{"compound": "zinc blende AlSb", "system": "point defect Na_Al, q = -2", "method": "r²SCAN", "Na off-centering distance d_off [Å]": 0.03}